We ran rev-vdW-DF2 on r2SCAN+rVV10 geometries on the reaction Si-N + H2S → Si-SH + H-N of one molecule with one Si-N bond in amorphous Si₃₆N₂₂C₂₈H₅₄ (SiCN:H, [H] = 39 at.%) (one Si–N bond (1.77 Å) selected for a low-lying TS, with 2 N and 2 C on the attacked Si, and 1 H and 2 Si on the leaving N, whose other bonds make angles of 116° and 118° with it) (remark: the same calculation in r2SCAN+rVV10 missed its lab check on reaction energies; the glass is a bond-switching model; the attacked bond doesn't fully break) and found that its reaction energy (from the free gas and the empty glass, negative if favourable) is -0.33 eV.
When Al substituting for Sn in free-standing monolayer 1T-SnS₂ is calculated with r2SCAN+rVV10 (remark: one charge is never the lowest in HSE06 (negative U); such values missed their lab check), the transition level above valence band (+1/0) is 0.77 eV, the transition level below conduction band (+1/0) is 1.18 eV, the transition level relative to the vacuum level (+1/0) is -6.34 eV, the transition level above valence band (0/-1) is 0.45 eV, the transition level below conduction band (0/-1) is 1.51 eV and the transition level relative to the vacuum level (0/-1) is -6.67 eV.
When the reaction Ti(CH3CH(CH3)O)2* → Ti(CH3CH(CH3)O)* + CH3CH(CH3)O* on Si-terminated C54-TiSi2(111) is calculated with harmonic transition-state theory on RPBE//rev-vdW-DF2, the log10 of the forward rate constant in s⁻¹ (200 °C) is 11.3, the log10 of the forward rate constant in s⁻¹ (300 °C) is 11.6, the log10 of the forward rate constant in s⁻¹ (400 °C) is 11.7 and the log10 of the backward rate constant in s⁻¹ (300 °C, per site at unit coverages) is 11.0.
When Cl substituting for Ni at the Σ9 (221)[1-10] symmetric tilt grain boundary in CsCl-type NiAl (4.06 solute atoms per nm²) is calculated with PBEsol + Landauer transport (remark: the same calculation in r2SCAN missed its lab check on pure metals' clean boundaries; a lower structure may exist; the solute changed the boundary's structure; may not be converged), the specific resistance added to the clean boundary's is 0.87 fΩ m², the specific resistance is 1.93 fΩ m², the mean electron reflection probability is 67.2 % and the Landauer conductance per area is 0.3485 ×10¹⁵ S/m².